Q: What does HSE06 give for Pt(Al) in zinc-blende AlP (F-43m, #216)?
A: The nearest-neighbour Pt–P distance, charge state +1 is 2.31 angstrom, the platinum displacement from the lattice site in the +1 charge state is 0.21 angstrom, the nearest-neighbour Pt–P distance, charge state 0 is 2.33 angstrom, the platinum displacement from the lattice site in the 0 charge state is 0.16 angstrom, the nearest-neighbour Pt–P distance, charge state -1 is 2.33 angstrom and the platinum displacement from the lattice site in the -1 charge state is 0.19 angstrom.